{"compound": "4H-SiC", "space_group": "P63mc", "system": "B on C's site next to interstitial O, 4H polytype, charge 0, spin 1/2, on the hexagonal site of C, about Cs symmetry, nucleus: Si with 4 C at 1.88 to 1.89 Å, 4.66 Å from the atom with the most spin", "method": "PBEsol on HSE06 geometries", "remark": "this charge is never the stable one; the isotropic part lacks core polarization", "A_iso(²⁹Si) [MHz]": -34.3, "A_dip(²⁹Si) (A∥ = A_iso + 2A_dip) [MHz]": -4.95}
{"compound": "decomposition of surface-bound CHC(O)CH2O to surface-bound CHC(O)CHO and hydrogen adatom on Cu(111)", "method": "rev-vdW-DF2", "remark": "not checked against measurements", "reaction energy relative to isolated adsorbed species, without coadsorbate interactions [eV]": 0.27}
{"compound": "an isolated pair of neutral Cl and Sb atoms", "system": "lowest electronic state found, spin-unrestricted", "method": "scalar-relativistic r2SCAN", "difference between the numbers of majority- and minority-spin electrons at 1.2 Å": 2, "difference between the numbers of majority- and minority-spin electrons at 1.3 Å": 2, "difference between the numbers of majority- and minority-spin electrons at 1.4 Å": 2, "difference between the numbers of majority- and minority-spin electrons at 1.5 Å": 2, "difference between the numbers of majority- and minority-spin electrons at 1.6 Å": 2, "difference between the numbers of majority- and minority-spin electrons at 1.8 Å": 2}
{"compound": "an O vacancy with added S near the interface of amorphous Al2O3 on amorphous InGaZnO4", "system": "0.2 Å into the amorphous InGaZnO4 from interface 1", "method": "HSE06 hybrid DFT", "remark": "one site in one model; one charge is only metastable; the glass itself may hold the carrier; includes a wider rearrangement of the stack; this method missed its lab check", "(+4/+3) charge transition level above the a-InGaZnO4 VBM [eV]": 3.10}
{"compound": "free-standing 2H-MoS2 monolayer containing Ti_Mo beside V_S", "method": "HSE06 hybrid DFT", "remark": "such sites, shapes and spins missed their lab check", "total magnetic moment (spin only) in charge state +1 [μB]": 1, "shortest Ti–S bond length, charge state +1 [Å]": 2.30, "net atomic charge of Ti from Bader analysis, charge state +1 [e]": 1.70, "total magnetic moment (spin only) in charge state 0 [μB]": 0.0, "shortest Ti–S bond length, charge state 0 [Å]": 2.28, "net atomic charge of Ti from Bader analysis, charge state 0 [e]": 1.69}
{"compound": "gaseous CCl2I", "system": "name: dichloroiodomethyl radical", "method": "r2SCAN-D4//ωB97X-D3(BJ)", "remark": "not checked against measurements", "vertical ionisation energy (VIE) [eV]": 8.05, "EA_v [eV]": 0.76, "electron affinity E(optimized neutral) − E(optimized anion) [eV]": 2.11, "E(neutral) − E(anion) at the anion's equilibrium geometry [eV]": 2.98}
{"compound": "gaseous B(SH)3", "system": "name: tris(sulfanyl)borane", "method": "ωB97M-V//ωB97X-D3(BJ)", "ΔE_relax (cation, neutral geometry → cation geometry) [eV]": -0.17}
{"compound": "polar o-ZrO2 with 6.25% of the cations replaced by Sc and 1.56% of the O sites left vacant as compensation", "system": "(001)-oriented film at +2% biaxial strain, single Zr30Sc2O63 special quasirandom structure", "method": "r2SCAN+rVV10", "remark": "not checked against measurements", "tr(ε^S)/3 (static, relative)": 27.1, "out-of-plane static dielectric constant at fixed strain": 29.0, "mean electronic dielectric constant": 4.99, "static dielectric tensor component ε11 at fixed strain, with 1 along the long axis a": 22.2, "ε22^S (static)": 30.2, "ε33^S (static, polar axis c)": 29.0}
{"compound": "the second transition state in the aqueous cleavage of the Si-N bond of Si(CH3)(NH2)2-NHSiH3 (a cluster model of SiCN) by water (helped by H3PO4)", "system": "3 further explicit waters, etchant at 1 mol/L, associative path; at this point: 2 H transfers", "method": "ωB97M-V/SMD//B3LYP-D4", "Si-N Wiberg bond order (bond to the leaving group)": 0.78, "charge of the central Si in Knizia's intrinsic atomic orbital scheme [e]": 1.65, "IAO charge q(N) of the leaving atom [e]": -1.15}
{"compound": "β-Ga2O3:Br (C2/m) with [Br] = 1.6×10²¹ cm⁻³ (2.78% of the O sites)", "system": "periodic array of neutral dopants, site beside 3 Ga (1 of them tetrahedral), at the undoped r2SCAN lattice, no spin-orbit coupling", "method": "HSE06 on r2SCAN geometries", "remark": "not checked against measurements; forms that distort the whole host were lower", "electron–dopant scattering potential (rms matrix element × cell volume) for states 0.67 Å⁻¹ apart and 1.21 eV from the band edge [eV Å³]": 66}
{"compound": "a-Si3N4 surface bearing 4.3 NH2 groups and 4.3 NH groups per nm²", "system": "reaction N-H* + MoO2(acac)2 → N-MoO2(acac)* + Hacac (MoO2(acac)2 = bis(acetylacetonato)dioxomolybdenum) at a full inhibitor layer of acetic acid (bound by AcOH + NH2* → C2H3O2* + NH3; 4.3 per nm²), at a gas pressure of 10 Pa, in a 1.16 nm² simulation cell", "method": "transition-state theory on HSE06-D3(BJ)//r2SCAN+rVV10", "remark": "not checked against measurements; an unconfirmed saddle; its edge-sharing tetrahedra may be unusually reactive; one patch of a glass that a learned potential made; the slab has a lower form; with estimated vibrations", "Arrhenius activation energy for reaction from the adsorbed state (250 °C) [eV]": 2.15, "decadic logarithm of the rate coefficient in s⁻¹ for reaction out of the adsorbed state at 250 °C": -10.3, "log10 of the back-reaction rate constant in s⁻¹ at 250 °C": 1.1, "log10 of the reaction probability at 250 °C": -19.4}
{"compound": "gas-phase dissociative ionization e⁻ + FeCpEt(CO) → FeEt(CO) + Cp⁺ + 2 e⁻", "method": "r2SCAN-D4//ωB97X-D3(BJ)", "remark": "not checked against measurements; a ground state's spin is unsure", "thermochemical threshold Eth(0 K) [eV]": 11.76}